When the point defect W_Ba in rhombohedral BTO (R3m, #160) is calculated with r2SCAN meta-GGA, the Bader charge of the W atom (defect charge +4) is 3.02 e, the Bader charge of the W atom (defect charge +3) is 2.67 e and the Bader charge of the W atom (defect charge +2) is 2.20 e.
We ran r2SCAN meta-GGA on the point defect W_i in ordered ZnSe0.25S0.75 (P-43m, #215) (an ordered alloy) and found that its Bader charge of the W atom (defect charge +3) is 1.30 e, its Bader charge of the W atom (defect charge +2) is 1.01 e, its Bader charge of the W atom (defect charge +1) is 0.75 e, its Bader charge of the W atom (defect charge 0) is 0.91 e and its Bader charge of the W atom (defect charge -1) is 0.62 e.